{"compound": "cubic SrTiO3 (Pm-3m) doped with Nb on 12.5% of the Ti sites (2.1×10²¹ cm⁻³)", "system": "neutral dopants on a regular lattice, r2SCAN cell of the dopant-free crystal, SOC off", "method": "r2SCAN", "remark": "not checked against measurements; forms that distort the whole host were lower", "EF − EC (undoped host with the same number of electrons in jellium) [eV]": 0.227}